DFT results

We ran HSE06 on the (100) surface of NaAg2Cl3 [I4/mmm] (5.8 Å film) and found that its calculated electronic band gap is 2.96 eV.